First-principles data

formula & symmetry & case & functional & remark & energy of formation [eV] \\
\hline
ordered TiPtGe0.5Si0.5 & P-4m2 & neutral antisite Pt on the Ge sublattice, referenced to the elemental phases, 48 atoms per supercell, biaxial ε_∥ = -0.75% in (001) & DFT (r2SCAN) & doubtful: it includes the strain energy of another functional's geometry & 2.45 \\